First-principles data

Formula  Symmetry  System  Functional  Remark  Result
Si  -  N–Al defect pair (N<sub>Si</sub>–Al<sub>Si</sub>), charge 0, C3v symmetry, atom: the defect's N, with 3 Si and 1 Al as neighbours  r²SCAN  -  Einstein wavenumber ν̃_E in the stiffest direction with the remaining atoms held fixed 458 cm^-1; single-atom vibrational frequency along the axis of intermediate stiffness with all other atoms frozen 452 cm^-1; single-atom vibrational frequency in the softest direction with all other atoms frozen 436 cm^-1; highest single-atom vibrational wavenumber in a 64-site cell with one k-point and all other atoms frozen 447 cm^-1
gas-phase reaction HfCp2Cl2 + SiH(OSiH3)3 → Hf(Si(OSiH3)3)CpCl2 + CpH  -  second reactant: a molecular model of a hydride; surface modeled: silica  ωB97X-D3(BJ)  -  length of the new hafnium–silicon bond in the first reaction product 2.68 Å; Mayer bond index for the Hf-Si bond formed in the first product 0.92; q<sub>Hirshfeld</sub>(Hf) in product 1 0.49 e; distance between the newly bonded H and C atoms in the second product 1.11 Å; H–C Mayer bond order in the second product (new bond) 0.92
Al(CH3)3 adsorbed on Al-terminated θ-CuAl2(001) precovered with 21.9 Cu per nm²  -  1.46 nm² cell  rev-vdW-DF2  the surface itself rearranges; the layer rearranges into a lower form than its reference; an adsorbed state may be short-lived; the layer has a lower arrangement that the search missed; the layer is metastable  adsorbate net charge from Bader charge analysis 0.21 e; change in surface work function after adsorption -0.44 eV; upper end of the adsorbate's harmonic vibrational spectrum 3017 cm^-1
an isolated pair of neutral Ga and Xe atoms  -  lowest electronic state found, positive if the Xe end is positive  scalar-relativistic r2SCAN  -  permanent dipole moment (PDM) at R = 2.2 Å 3.74 D; permanent dipole moment (PDM) at R = 2.4 Å 3.11 D; permanent dipole moment (PDM) at R = 2.6 Å 2.51 D; permanent dipole moment (PDM) at R = 2.8 Å 1.97 D; permanent dipole moment (PDM) at R = 3 Å 1.50 D; permanent dipole moment (PDM) at R = 3.25 Å 1.04 D
amorphous Al<sub>2</sub>O<sub>3</sub> film surface with an areal OH density of 7.2/nm²  -  reaction O-H* + MoCl5 → O-MoCl4* + HCl at a full inhibitor layer of butanoic acid (bound by nPrCOOH + OH* → C4H7O2* + H2O; 4.5 per nm²), cell footprint 1.11 nm², gas pressure set to 10 Pa  transition-state theory on HSE06-D3(BJ)//r2SCAN+rVV10  not checked against measurements; from a constrained structure, not a true saddle; one patch of a glass that a learned potential made; the final products' energy is unknown; the slab has a lower form; with estimated vibrations  log10 of the net rate per site in s⁻¹ at 250 °C, for this reaction in the absence of competing ones -32.6; log10 of the net rate per site in s⁻¹ at 400 °C, for this reaction in the absence of competing ones -25.9; log10 of the net rate per site in s⁻¹ at 550 °C, for this reaction in the absence of competing ones -21.6
the reaction CCHCHCHCC* → CCHCHCHC* + C* on Rh(111)  -  -  rev-vdW-DF2  -  breaking C–C bond length in the transition state 1.97 Å; imaginary frequency of the transition state (magnitude, rigid slab) 326 cm^-1; net QTAIM charge on the adsorbate in the transition state -0.78 e; ZPE difference between transition state and initial state -0.08 eV
amorphous InGaZnO_x (In/Ga/Zn molar ratio 2/1/2)  -  H atom (of a hydroxyl; nearest O at 1.003 and 1.61 Å; its O has In at 2.10 Å (which has 6 O), Zn at 2.15 Å (5 O), In at 2.38 Å (5 O)) at an O vacancy holding two H (charge +2; as one H on metal and a hydroxyl; the missing O was bonded to 2 In and 2 Zn; nearest metals In at 2.2 Å, In at 2.6 Å, Zn at 2.7 Å, Zn at 3.0 Å and In at 3.8 Å)  r²SCAN  such values missed their lab check, which had only other elements; a learned potential made the glass; the structure isn't a minimum in HSE06  ²H C_Q 0.183 MHz; η (EFG) 0.01
the gas-phase dissociative electron attachment e⁻ + SiMe2(nPr) → SiMe2⁻ + nPr  -  -  r2SCAN-D4//ωB97X-D3(BJ)  not checked against measurements  E<sub>th</sub> (thermochemical, 0 K) 1.95 eV
Cl_i in amorphous InGaZnO<sub>4</sub>  -  at a site where it rests at charge -1 as a chloride ion, with Cl bonded to Zn at 2.35 Å, Ga at 2.58 Å, In at 2.93 Å, In at 2.98 Å, Fermi level at the conduction band minimum, against ½Cl2  HISS  a learned potential made the glass; not checked against measurements; one site in one model  formation energy in charge state -1 -0.94 eV
brookite TiO2 with 2 Lu for Ti and 1 O vacancy in 16 formula units  -  lowest arrangement found, stress-free  r2SCAN+rVV10  this method missed its lab check; the rutile cell can't hold a distortion that may lower it; these methods wrongly put other TiO2 phases below rutile; the brookite cell's phonons weren't tested  energy difference ΔE relative to the rutile structure -16.0 meV per formula unit
MoH  P63/mmc  -  r2SCAN+rVV10//rev-vdW-DF2  not checked against measurements  harmonic ΔG of formation from Mo(s) + H<sub>2</sub>(g) at 200 °C and 1 bar H<sub>2</sub> 0.133 eV/atom; harmonic ΔG of formation from Mo(s) + H<sub>2</sub>(g) at 300 °C and 1 bar H<sub>2</sub> 0.165 eV/atom; harmonic ΔG of formation from Mo(s) + H<sub>2</sub>(g) at 400 °C and 1 bar H<sub>2</sub> 0.198 eV/atom
Ba<sub>2</sub>Mg<sub>17</sub>  R-3m, #166  after r2SCAN structural relaxation  GGA-PBEsol  -  ρ₀λ product along a (constant mean free path approximation) 23.2 ×10⁻¹⁶ Ω m²; resistivity–mean free path product for transport along c, constant-λ approximation 18.9 ×10⁻¹⁶ Ω m²; product of bulk resistivity and electron mean free path ρ<sub>0λ</sub> (constant λ, conductivity averaged over directions) 21.6 ×10⁻¹⁶ Ω m²
the aqueous reaction SiH(NH2)2(SiH3) + H2O → SiH(OH)(NH2)2 + SiH4  -  undissociated molecules at 1 mol/L in pure water, no explicit solvent  r2SCAN-D4/SMD//B3LYP-D4  checked against only a few measurements  reaction Gibbs energy Δ<sub>r</sub>G at 25 °C -120.8 kJ mol⁻¹
surface step HfCl<sub>4</sub>* + H* → HfCl<sub>3</sub>* + HCl* on the Hf/N-terminated (100) face of HfN  -  -  harmonic transition-state theory on rev-vdW-DF2  this method missed its lab check on barriers; the program warned about an electronic state; freeing the products takes more than this barrier; probably too high; only an estimate, as no saddle converged; a reactant or product has no intact minimum  log10 of the site-normalized forward rate constant in s⁻¹ at unit coverages, 200 °C -16.6; log10 of the site-normalized forward rate constant in s⁻¹ at unit coverages, 300 °C -11.1; log10 of the site-normalized forward rate constant in s⁻¹ at unit coverages, 400 °C -7.2
SiOCH model surface of methylated a-SiO<sub>2</sub> (2.8 Si-CH<sub>3</sub>/nm², 1.4 OH/nm²)  -  HfCl4 adsorbed on a full inhibitor layer of (dimethylamino)trimethylsilane (bound by SiMe3(NMe2) + H* → SiC3H9* + C2H7N; 0.7 per nm²), surface cell area 1.45 nm²  transition-state theory on rev-vdW-DF2//r2SCAN+rVV10  not checked against measurements; one patch of a glass that a learned potential made; the slab may have a lower form; with estimated vibrations  base-10 logarithm of the rate constant for desorption of the intact molecule in s⁻¹ at 150 °C 12.9
scission of the germanium–oxygen bond in Ge(OH)<sub>3</sub>-OSiH<sub>3</sub> (a molecular model for the oxide of SiGe) by HF in water  -  explicit solvation by 3 further H2O, 1 mol dm⁻³ etchant, by an associative mechanism  DLPNO-CCSD(T)/CBS//B3LYP-D4 plus ωB97M-V/SMD solvation  this method missed its lab check; the change with temperature is unreliable  decadic logarithm of the Eyring–Polanyi rate per bond in s⁻¹ at 80 °C with etchant at 1 mol dm⁻³ 4.1
Si0.5Ge0.5(100)-(2×1), with one H on each dimer atom  -  F atom (in F2Si; bonded to Si; one of 2 alike) of reacted SiF2 (inserted into a surface Ge-Si bond), coverage 0.82 per nm²  r2SCAN ΔSCF on r2SCAN+rVV10 geometries  its lab check passed, but had no case like this; one random arrangement of the alloy; other products may be lower  E<sub>B</sub>(F 1s) (adsorbate-free surface E<sub>vac</sub> = 0, calibrated to one experimental line) 690.77 eV
the gas-phase reaction Bi(OtBu)3 + H2O → Bi(OH)(OtBu)2 + tBuOH  -  -  PBE0-D3(BJ)  -  absolute value of the TS imaginary frequency 436 cm^-1; breaking O-H bond length in the transition state 1.328 Å; breaking Bi-O bond length in the transition state 2.281 Å; r‡(O···H), forming 1.106 Å; r‡(Bi···O), forming 2.313 Å
reaction Zn(Me-amd)(C2H5)* → Zn(C2H5)* + Me-amd* on Ru(0001)  -  Me-amd: N,N'-dimethylacetamidinate  harmonic transition-state theory on r2SCAN+rVV10//rev-vdW-DF2  the same calculation in rev-vdW-DF2 missed its lab check on barriers; no saddle, as the path falls straight to the products; a reactant or product has no intact minimum  log10 of the backward rate constant in site⁻¹ s⁻¹ at 300 °C and unit coverages 9.2
gaseous Zn(SiMe3)⁻  -  singlet, anion of: (trimethylsilyl)zinc  ωB97X-D3(BJ)  -  ZPE 2.980 eV
the transition state of the gas-phase ligand exchange Cu(Me-amd) + Al(CH3)3 → Cu(CH3) + Al(Me-amd)(CH3)2  -  singlet path, step 2 of 2; Me-amd: N,N'-dimethylacetamidinate  ωB97X-D3(BJ)  -  Cu-N internuclear distance for the bond broken in going from reactants to products 1.94 Å; Mayer bond order of the Cu–N bond broken in the reaction 0.42; Al-C internuclear distance for the bond broken in going from reactants to products 3.81 Å; Mayer bond order of the Al–C bond broken in the reaction 0.00; Cu-C internuclear distance for the bond formed in going from reactants to products 1.91 Å; Mayer bond order for the copper–carbon bond established in the course of the reaction 1.09
reaction MoH2Cp2* + O* → MoH2(Cp)* + cyclo[CH(O)CHCHCHCH]* on Mo(110) precovered with 11.4 O per nm²  -  supercell area of 1.75 nm²  harmonic transition-state theory on r2SCAN+rVV10//rev-vdW-DF2  the same calculation in rev-vdW-DF2 missed its lab check on clean surfaces' barriers; the layer rearranges into a lower form than its reference; the layer has a lower arrangement that the search missed; the barrier may be far too high, as the path may not begin at the reactant's lowest pose; the barrier may be too low, as DFT didn't follow the whole path; DFT didn't follow the whole path; may be too fast, as any rise to the separated fragments isn't counted  log10 of the site-normalized forward rate constant in s⁻¹ at unit coverages, 200 °C -7.0; log10 of the site-normalized forward rate constant in s⁻¹ at unit coverages, 300 °C -3.4; log10 of the site-normalized forward rate constant in s⁻¹ at unit coverages, 400 °C -0.9
hydrogenated amorphous silicon carbonitride (SiCN:H) with 21% H (modelled as Si46N32C26H28)  -  reaction Si-H + H2O → Si-OH + H2 of one molecule with one Si-H bond, at one 1.48 Å bond picked as typical, with the attacked Si bonded to 1 H, 1 N and 2 C, and the leaving H to 1 Si, in the product  r2SCAN+rVV10  the glass is a bond-switching model  Si–O distance (attacked atom to the molecule's O) 1.63 Å
β-Si<sub>3</sub>N<sub>4</sub>(0001) bearing 6.0 NH<sub>2</sub> and 6.0 NH per nm², following the adsorption of 1.3 HF per nm²  -  1.50 nm² supercell  r2SCAN+rVV10  from a provisional projection  mean ICOHP per H-N bond, added H with 1 N neighbors -8.80 eV; ⟨ICOBI⟩(H–N), added H, CN_N = 1 0.89